Simulation summary

With r2SCAN+rVV10, we obtain for rhombohedral SnGeTe$_2$ [R3m, rhombohedral] a magnetization M of 0.0 Bohr magnetons per atom. With HSE06, we obtain for TlBiCl6 [R3] a calculated bandgap of 3.1 eV.